formula & functional & B$_{0}$ [GPa] \\
\hline
L12 Pt$_{3}$Ga & DFT (PBEsol) & 249 \\